Computed values

Task: estimate the r2SCAN+rVV10 result for a Si atom (bonded to N and 3 C; one of 2 alike) of intact adsorbed SiMe3(NHSiMe3) on fluorine-terminated m-HfO2(001) with a bridging F density of 7.6 nm⁻² (adsorption density 0.95 nm⁻²) (remark: one of several forms of this termination; the surface is metastable, as it has a lower form).
Answer: internuclear distance of the silicon-nitrogen bond 1.73 Å, shortest Si–C bond length 1.86 Å, longest Si–C bond 1.89 Å and vertical position with respect to the top non-H surface atom prior to adsorption 3.0 Å